Calculated properties

amorphous InGaZnO_x (In/Ga/Zn molar ratio 1/2/1), O atom (bonded to 1 In and 2 Ga; 3.23 Å from the defect) at interstitial H (charge -1; as a hydroxyl; nearest metals Ga at 2.3 Å, Ga at 2.3 Å, Zn at 2.8 Å, Zn at 3.0 Å and In at 3.0 Å) / HSE06 on r2SCAN geometries (remark: such values missed their lab check; a learned potential made the glass; metals trap two of the electrons, and in HSE06 such forms are almost never as stable as charge +1; includes a lasting rearrangement of the glass) / quadrupole coupling C_Q of ¹⁷O: 4.75 MHz
a-In-Zn-O (cation ratio In:Zn = 2:1), O atom (bonded to 2 In and 2 Zn at 1.97 to 2.24 Å), pristine, quenched model 3 / r2SCAN with semicore states (remark: such values missed their lab check; a learned potential made the glass; the sign means little, as η is near 1) / quadrupole coupling C_Q of ¹⁷O: 1.76 MHz
amorphous Ga-Zn oxide (Ga:Zn = 5:1), O atom (bonded to 3 Ga; 2.91 Å from the defect) at an O vacancy (charge +2; the missing O was bonded to 3 Ga and 1 Zn; nearest metals Zn at 2.3 Å, Ga at 2.4 Å, Ga at 2.5 Å, Ga at 2.6 Å and Ga at 3.2 Å) / r2SCAN meta-GGA (remark: such values missed their lab check; a learned potential made the glass; includes a lasting rearrangement of the glass) / quadrupole coupling C_Q of ¹⁷O: 4.16 MHz / field-gradient asymmetry η: 0.70
amorphous InGaZnO_x (In/Ga/Zn molar ratio 1/4/1), O atom (bonded to 1 Ga and 2 Zn; 3.83 Å from the defect) at interstitial H (charge +1; as a hydroxyl; nearest metals Ga at 2.4 Å, Ga at 2.4 Å, Zn at 2.4 Å, Ga at 2.8 Å and Zn at 3.1 Å) / HSE06 on r2SCAN geometries (remark: such values missed their lab check; a learned potential made the glass; the sign means little, as η is near 1) / quadrupole coupling C_Q of ¹⁷O: 3.37 MHz
amorphous InGaZnO_x (In/Ga/Zn molar ratio 1/3/6), O atom (bonded to 1 Ga and 3 Zn at 1.88 to 2.09 Å), pristine, quenched model 5 / r2SCAN with semicore states (remark: such values missed their lab check; a learned potential made the glass) / quadrupole coupling C_Q of ¹⁷O: 2.85 MHz
a-Ga-Zn-O (cation ratio Ga:Zn = 1:2), O atom (bonded to 4 Zn; 3.38 Å from the defect) at interstitial H (charge -1; as H on metal; nearest metals Zn at 1.6 Å, Zn at 1.7 Å, Zn at 2.3 Å, Zn at 2.5 Å and Ga at 2.9 Å) / HSE06 on r2SCAN geometries (remark: such values missed their lab check; a learned potential made the glass; usually not the lowest form at this charge) / quadrupole coupling C_Q of ¹⁷O: 4.00 MHz
amorphous InGaZnO_x (In/Ga/Zn molar ratio 2/3/1), O atom (bonded to 2 In, 1 Ga and 1 Zn at 1.96 to 2.33 Å), pristine, quenched model 6 / LAK on r2SCAN geometries (remark: such values missed their lab check; a learned potential made the glass) / quadrupole coupling C_Q of ¹⁷O: -1.99 MHz
a-In-Ga-O (cation ratio In:Ga = 1:5), O atom (bonded to 1 In and 2 Ga at 1.85 to 2.12 Å), pristine, quenched model 7 / LAK on r2SCAN geometries (remark: such values missed their lab check; a learned potential made the glass) / quadrupole coupling C_Q of ¹⁷O: 5.34 MHz
a-In-Ga-O (cation ratio In:Ga = 2:1), O atom (bonded to 4 In; 3.71 Å from the defect) at an O vacancy holding two H (charge +2; as one H on metal and a hydroxyl; the missing O was bonded to 1 In and 2 Ga; nearest metals Ga at 2.0 Å, Ga at 2.1 Å, In at 2.4 Å, In at 3.0 Å and Ga at 3.7 Å) / r2SCAN meta-GGA (remark: such values missed their lab check; a learned potential made the glass) / quadrupole coupling C_Q of ¹⁷O: 1.71 MHz / field-gradient asymmetry η: 0.38
amorphous InGaZnO_x (In/Ga/Zn molar ratio 2/1/3), O atom (bonded to 3 In and 1 Zn; to 2 In and 2 Zn without the defect; 3.85 Å from the defect) at interstitial H (charge -1; as H on metal; nearest metals Zn at 1.7 Å, Zn at 1.8 Å, Zn at 1.9 Å, Ga at 3.5 Å and In at 3.5 Å) / LAK on r2SCAN geometries (remark: such values missed their lab check; a learned potential made the glass; usually not the lowest form at this charge; includes a lasting rearrangement of the glass) / quadrupole coupling C_Q of ¹⁷O: -2.36 MHz
amorphous In-Zn oxide (In:Zn = 5:1), O atom (bonded to 4 In; 3.41 Å from the defect) at interstitial H (charge -1; as a hydroxyl; nearest metals Zn at 2.5 Å, In at 2.6 Å, In at 2.6 Å, In at 2.7 Å and In at 3.1 Å) / r2SCAN meta-GGA (remark: such values missed their lab check; a learned potential made the glass; it may ionize in a larger cell; metals trap two of the electrons, and in HSE06 such forms are almost never as stable as charge +1; includes a lasting rearrangement of the glass) / quadrupole coupling C_Q of ¹⁷O: -1.66 MHz / field-gradient asymmetry η: 0.73
a-In-Zn-O (cation ratio In:Zn = 1:2), O atom (bonded to 2 In and 2 Zn; 2.83 Å from the defect) at an O vacancy holding one H (charge -1; as H on metal; the missing O was bonded to 4 Zn; nearest metals Zn at 1.6 Å, Zn at 1.6 Å, Zn at 1.8 Å, Zn at 2.1 Å and Zn at 3.3 Å) / r2SCAN meta-GGA (remark: such values missed their lab check; a learned potential made the glass; it may ionize in a larger cell; metals trap two of the electrons, and in HSE06 such forms are almost never as stable as charge +1) / quadrupole coupling C_Q of ¹⁷O: 2.59 MHz / field-gradient asymmetry η: 0.56
amorphous InGaZnO_x (In/Ga/Zn molar ratio 1/1/2), O atom (bonded to 2 In and 1 Ga; 3.68 Å from the defect) at interstitial H (charge +1; as a hydroxyl; nearest metals In at 2.7 Å, In at 2.8 Å, Zn at 2.9 Å, Zn at 2.9 Å and Ga at 3.1 Å) / LAK on r2SCAN geometries (remark: such values missed their lab check; a learned potential made the glass) / quadrupole coupling C_Q of ¹⁷O: 4.74 MHz
amorphous In-Ga-Zn oxide (In:Ga:Zn = 3:1:1), O atom (bonded to 4 In; to 3 In without the defect; 3.97 Å from the defect) at interstitial H (charge +1; as a hydroxyl; nearest metals Zn at 2.3 Å, In at 2.6 Å, In at 2.6 Å, In at 2.6 Å and In at 3.0 Å) / r2SCAN meta-GGA (remark: such values missed their lab check; a learned potential made the glass; the structure isn't a minimum in HSE06; includes a lasting rearrangement of the glass) / quadrupole coupling C_Q of ¹⁷O: 2.60 MHz / field-gradient asymmetry η: 0.44
a-Ga-Zn-O (cation ratio Ga:Zn = 1:1), O atom (bonded to 2 Ga and 2 Zn; 3.50 Å from the defect) at an O vacancy holding two H (charge +2; as one H on metal and a hydroxyl; the missing O was bonded to 2 Ga and 1 Zn; nearest metals Ga at 1.7 Å, Ga at 1.9 Å, Zn at 2.3 Å, Zn at 2.7 Å and Ga at 3.4 Å) / r2SCAN meta-GGA (remark: such values missed their lab check; a learned potential made the glass) / quadrupole coupling C_Q of ¹⁷O: -2.94 MHz / field-gradient asymmetry η: 0.46
amorphous InGaZnO_x (In/Ga/Zn molar ratio 1/1/4), O atom (bonded to 1 In and 2 Zn; to 2 In and 2 Zn without the defect; 2.81 Å from the defect) at an O vacancy holding two H (charge +2; as one H on metal and a hydroxyl; the missing O was bonded to 2 In and 2 Zn; nearest metals In at 1.9 Å, Zn at 2.1 Å, Zn at 2.2 Å, Ga at 3.1 Å and In at 3.2 Å) / r2SCAN meta-GGA (remark: such values missed their lab check; a learned potential made the glass) / quadrupole coupling C_Q of ¹⁷O: 3.79 MHz / field-gradient asymmetry η: 0.79
amorphous Ga2O3, O atom (bonded to 3 Ga; 3.90 Å from the defect) at interstitial H (charge -1; as H on metal; nearest metals Ga at 1.6 Å, Ga at 1.8 Å, Ga at 3.3 Å, Ga at 3.3 Å and Ga at 3.4 Å) / LAK on r2SCAN geometries (remark: such values missed their lab check; a learned potential made the glass; usually not the lowest form at this charge) / quadrupole coupling C_Q of ¹⁷O: 5.52 MHz
amorphous InGaZnO_x (In/Ga/Zn molar ratio 4/1/1), O atom (bonded to 4 In; 3.10 Å from the defect) at an O vacancy holding one H (charge -1; as H on metal; the missing O was bonded to 4 In; nearest metals In at 1.9 Å, In at 1.9 Å, In at 2.2 Å, In at 2.7 Å and In at 3.9 Å) / LAK on r2SCAN geometries (remark: such values missed their lab check; a learned potential made the glass; it may ionize in a larger cell; metals trap two of the electrons, and in HSE06 such forms are almost never as stable as charge +1) / quadrupole coupling C_Q of ¹⁷O: -3.11 MHz
In2O3 (amorphous), O atom (bonded to 4 In; 3.63 Å from the defect) at an O vacancy (charge 0; the missing O was bonded to 4 In; nearest metals In at 1.9 Å, In at 2.0 Å, In at 2.4 Å, In at 2.5 Å and In at 3.6 Å) / r2SCAN meta-GGA (remark: such values missed their lab check; a learned potential made the glass; it may ionize in a larger cell) / quadrupole coupling C_Q of ¹⁷O: 1.35 MHz / field-gradient asymmetry η: 0.29
a-In-Ga-O (cation ratio In:Ga = 3:1), O atom (bonded to 2 In and 2 Ga; 3.31 Å from the defect) at an O vacancy (charge 0; the missing O was bonded to 2 In and 1 Ga; nearest metals In at 1.9 Å, In at 2.1 Å, Ga at 2.1 Å, In at 3.4 Å and In at 3.5 Å) / r2SCAN meta-GGA (remark: such values missed their lab check; a learned potential made the glass; it may ionize in a larger cell) / quadrupole coupling C_Q of ¹⁷O: 3.09 MHz / field-gradient asymmetry η: 0.65
a-Ga-Zn-O (cation ratio Ga:Zn = 1:5), O atom (bonded to 1 Ga and 3 Zn; 3.19 Å from the defect) at interstitial H (charge -1; as a hydroxyl; nearest metals Zn at 2.4 Å, Zn at 2.4 Å, Zn at 2.5 Å, Ga at 2.6 Å and Zn at 2.8 Å) / LAK on r2SCAN geometries (remark: such values missed their lab check; a learned potential made the glass; metals trap two of the electrons, and in HSE06 such forms are almost never as stable as charge +1; the sign means little, as η is near 1) / quadrupole coupling C_Q of ¹⁷O: 2.78 MHz
amorphous In-Ga-Zn oxide (In:Ga:Zn = 10:1:1), O atom (bonded to 3 In and 1 Zn; 3.85 Å from the defect) at an O vacancy holding one H (charge -1; as H on metal; the missing O was bonded to 4 In; nearest metals In at 2.0 Å, In at 2.0 Å, In at 2.5 Å, In at 2.5 Å and Zn at 3.4 Å) / LAK on r2SCAN geometries (remark: such values missed their lab check; a learned potential made the glass; it may ionize in a larger cell; metals trap two of the electrons, and in HSE06 such forms are almost never as stable as charge +1) / quadrupole coupling C_Q of ¹⁷O: 2.08 MHz
amorphous In-Ga-Zn oxide (In:Ga:Zn = 3:2:1), O atom (bonded to 1 In, 2 Ga and 1 Zn at 1.93 to 2.38 Å), defect-free, quenched sample 4 / LAK on r2SCAN geometries (remark: such values missed their lab check; a learned potential made the glass) / quadrupole coupling C_Q of ¹⁷O: -1.12 MHz
a-In-Zn-O (cation ratio In:Zn = 1:5), O atom (bonded to 1 In and 3 Zn; 3.70 Å from the defect) at interstitial H (charge -1; as a hydroxyl; nearest metals Zn at 2.0 Å, Zn at 2.3 Å, Zn at 2.5 Å, Zn at 2.5 Å and Zn at 2.8 Å) / r2SCAN meta-GGA (remark: such values missed their lab check; a learned potential made the glass; it may ionize in a larger cell; metals trap two of the electrons, and in HSE06 such forms are almost never as stable as charge +1) / quadrupole coupling C_Q of ¹⁷O: 1.64 MHz / field-gradient asymmetry η: 0.64